Calculated properties

Calculations on the gas-phase protolysis BCl2CH3 + HCl → BCl3 + CH4 with transition-state theory with Eckart tunneling on PW6B95-D3(BJ)//ωB97X-D3(BJ) (remark: the same calculation in ωB97M-V missed its lab check on rates) yield a log10 k_HPL at 100 °C (k in cm³/molecule/s) of -31.3, a log10 k_HPL at 200 °C (k in cm³/molecule/s) of -27.6, a log10 k_HPL at 300 °C (k in cm³/molecule/s) of -25.0 and a log10 k_HPL at 400 °C (k in cm³/molecule/s) of -23.2.
With transition-state theory with Eckart tunneling on PBE0-D3(BJ)//ωB97X-D3(BJ), we obtain for the gas-phase reaction Ta(NH2)Cl4 + NH3 → Ta(NH2)2Cl3 + HCl (remark: the same calculation in ωB97M-V missed its lab check on rates) a log10 k_HPL at 100 °C (k in cm³/molecule/s) of -19.9, a log10 k_HPL at 200 °C (k in cm³/molecule/s) of -18.5, a log10 k_HPL at 300 °C (k in cm³/molecule/s) of -17.5 and a log10 k_HPL at 400 °C (k in cm³/molecule/s) of -16.8.
Calculations on the gas-phase protolysis Ti(N(CH3)2)3Cp + HCOOH → Ti(N(CH3)2)2(HCOO)Cp + HN(CH3)2 with transition-state theory with Eckart tunneling on r2SCAN-D4//ωB97X-D3(BJ) (remark: the same calculation in ωB97M-V missed its lab check on rates; a lower saddle may exist; overstated, as the saddle lies below the reactants) yield a log10 k_HPL at 100 °C (k in cm³/molecule/s) of -9.7, a log10 k_HPL at 200 °C (k in cm³/molecule/s) of -10.9, a log10 k_HPL at 300 °C (k in cm³/molecule/s) of -11.8 and a log10 k_HPL at 400 °C (k in cm³/molecule/s) of -12.4.
Calculations on the gas-phase reaction MoOCl3 + N2H4 → MoO(NH2NH)Cl2 + HCl with transition-state theory with Eckart tunneling on CCSD(T)//ωB97X-D3(BJ) (remark: the same calculation in ωB97M-V missed its lab check on rates; overstated, as the saddle lies below the reactants; its basis overbinds saddles with such heavy atoms, so the barrier is probably too low) yield a log10 k_HPL at 100 °C (k in cm³/molecule/s) of -12.2, a log10 k_HPL at 200 °C (k in cm³/molecule/s) of -12.9, a log10 k_HPL at 300 °C (k in cm³/molecule/s) of -13.3 and a log10 k_HPL at 400 °C (k in cm³/molecule/s) of -13.6.